Simulation summary

NiCu (C2/m), (001) surface, 16.8 Å film
functional: AM05
remark: doubtful
density of states within about 0.2 eV of the Fermi level: 1.163 states/eV per atom

Cr2In (I4/mmm), (110) surface, 10.6 Å film
functional: r²SCAN
calculated band gap: 0.00 eV

tetragonal PtNiSi2 (P4mm), (110)-oriented surface, film thickness 9.2 Å
functional: LDA
work function: 5.09 eV

rhombohedral InGaPAs (R3m), (11-20)-oriented surface, film thickness 6.2 Å
functional: PBE
calculated smallest direct gap: 0.821 eV

orthorhombic LaSO (Cmce), (110)-oriented surface, film thickness 5.4 Å
functional: SevenNet-0 (machine-learned potential)
surface energy: 0.73 J/m2

monoclinic Bi3SbS2Te4 (Cm)
functional: SevenNet-0+D3(BJ) (machine-learned potential)
volume: 30.2 Å³/atom

rhombohedral Zr3CN (R-3), neutral antisite C on the N sublattice, 30-atom supercell, elemental reference states
functional: PBEsol
defect formation energy: 2.22 eV

monoclinic InAlP2 (Cm)
functional: GFN1-xTB (tight binding)
volume: 23.7 Å³/atom

monoclinic W3MoS7Te (Cm), two-dimensional crystal, thickness 1 layer
functional: r²SCAN+D3(BJ)
calculated smallest direct gap: 1.770 eV

cubic Mg2Ge, (111)-oriented surface, film thickness 3.7 Å
functional: rSCAN
surface energy: 0.67 J/m2

W2Mo2S7Te (Cm), neutral S vacancy (site 2 of 7), 24-atom cell
functional: rVV10
calculated gap between filled and empty levels: 0.132 eV

wurtzite GaP, (10-10)-oriented surface, film thickness 10.1 Å
functional: PBE
electron affinity: 3.79 eV
experiment: GaP (F-43m): electron affinity 4 eV (300 K)

CrB-type CaSi (Cmcm), (001)-oriented surface, film thickness 5.8 Å
functional: MACE-MPA-0 (machine-learned potential)
surface energy: 0.83 J/m2

monoclinic Ti5NbN6 (C2/m), (100)-oriented surface, film thickness 19.1 Å
functional: MACE-MPA-0 (machine-learned potential)
surface energy: 1.25 J/m2

HfZrTa2Se8, sheet
functional: PBE
energy of formation: -1.05 eV/atom

hexagonal Mn3Ir (P6_3/mmc), neutral antisite Ir on the Mn sublattice, simulation box of 24 atoms
functional: PBE
remark: doubtful: the run may have ended in a false, metastable or unconverged electronic or spin state
density of states within about 0.4 eV of the Fermi level: 1.004 states/eV per atom
net spin moment of the cell: 0.018 μB
largest spin moment on one atom: 0.104 μB